First-principles data

## MnHfF6 (R-3)
DFT (PBEsol) results
bulk elastic modulus: 14 GPa

## Ba2Ag3InAl4 (P-4m2), neutral V_Al center (site 3 of 3), periodic cell with 30 atoms
DFT (PBEsol) results
D(E) averaged from about 0.4 eV below to about 0.4 eV above EF: 0.563 states/eV per atom

## Zr2Sn2S5Se3 (P3m1)
r2SCAN+D3(BJ) results
lattice constant a: 3.723 Å
c: 24.02 Å

## TiNiAl2 (P3m1), (11-20)-oriented surface, 9.8 Å thick
BEEF-vdW results
WF: 3.84 eV

## Ga4N3As (Cm), (010)-oriented surface, 6.7 Å thick
DFT-LDA results
valence band maximum below the vacuum level: 5.42 eV

## USbS (P4/nmm), (100)-oriented surface, 10.0 Å thick
DFT (PBEsol) results
WF: 3.95 eV

## Sc2TiN3 (I4/mmm)
PBEsol+DMFT results
max. long-lived d moment (PM state): 0.100 μB
maximum instantaneous local moment of a d shell: 1.374 μB

## BaAu3Si (C2/m), neutral Si-on-Au antisite (8-fold site), 30-atom cell
HSE06 hybrid DFT results
D(E) averaged from about 0.4 eV below to about 0.4 eV above EF: 0.325 states/eV per atom

## D022 TiAl3, Sb_Ti center, 20% Sb-doped
DFT (PBEsol) results
D(E) averaged from about 0.4 eV below to about 0.4 eV above EF: 0.413 states/eV per atom

## paramontroseite VO2, Mn_V center, 1-in-8 replacement
WC results
D(E) averaged from about 0.4 eV below to about 0.4 eV above EF: 0.477 states/eV per atom
spin polarization near EF: 79.77 %
net spin magnetic moment per cell: 10 μB
max. atomic spin moment ms: 3.096 μB

## PdNi5 (P-6m2), (11-20)-oriented surface, 7.6 Å thick
vdW-DF-C09 results
WF: 4.53 eV

## NdTe2 (P4/nmm)
PBEsol+SOC results
remark: doubtful
D(E) averaged from about 0.4 eV below to about 0.4 eV above EF: 1.885 states/eV per atom

## Sn2GeSi2 (P-1)
optB88-vdW results
D(E) averaged from about 0.4 eV below to about 0.4 eV above EF: 0.091 states/eV per atom

## V2IrC (R3m), (11-20)-oriented surface, 8.5 Å thick
r2SCAN meta-GGA results
D(E) averaged from about 0.2 eV below to about 0.2 eV above EF: 0.791 states/eV per atom

## La2ZnPtO6 (P21/c)
rMS-RPBEl results
remark: doubtful
conduction-band effective mass: 1.13 m0

## TiV2MoO10 (P4), neutral v_O center (next to 1 Mo and 1 V), periodic cell with 28 atoms
HSE06 hybrid DFT results
calculated maximum bandgap in the neighbourhood of the Fermi energy: 0.866 eV
calculated electronic gap between occupied and empty levels: 0.819 eV
net spin magnetic moment per cell: 2 μB